{"compound": "film of Pt3Sn (111) on CdF2 (111)", "method": "r2SCAN+rVV10", "remark": "this method failed a lab check: a work of adhesion's change between two substrates", "work of interfacial separation per unit area [J m-2]": 0.70, "adhesion energy Wad (capped at twice the metal's surface energy) [J m-2]": 0.70, "Young–Dupré contact angle [degrees]": 126}